Simulation summary

DFT (r2SCAN) gives an O atom (bonded to 1 Ga and 3 Zn; 3.21 Å from the defect) at an O vacancy (charge 0; the missing O was bonded to 1 In, 1 Ga and 2 Zn; nearest metals In at 1.5 Å, Ga at 1.8 Å, Zn at 2.2 Å, Zn at 2.7 Å and Ga at 3.5 Å) in a-InGaZnO₄ (cooling rate 3 K/ps) (remark: such values missed their lab check; a learned potential made the glass; includes a lasting rearrangement of the glass) a ¹⁷O quadrupolar coupling constant C_Q of -2.76 MHz and an EFG asymmetry parameter η of 0.82.